tetragonal La2PtAuAl6 in P4mm, No. 99 by r²SCAN => volume 20.6 Å³ per atom
monoclinic PdAgZn3 in P21/m, No. 11 by r²SCAN => electrons per atom (filled shells, Pd 4d) 9.6, band centre from the Fermi level (filled shells, Pd 4d) -3.25 eV, electrons per atom (filled shells, Ag 4d) 9.9, band centre from the Fermi level (filled shells, Ag 4d) -5.53 eV, electrons per atom (filled shells, Zn 3d) 10, band centre from the Fermi level (filled shells, Zn 3d) -7.75 eV
rhombohedral Mg9Sn5 in R-3, No. 148 by r²SCAN => states at Fermi level with spin-orbit coupling 0.007 per eV per atom
orthorhombic Zr5Bi in Cmmm, No. 65 by r²SCAN => log moment slope with log volume 4.34, hydrostatic bulk modulus 94.4 GPa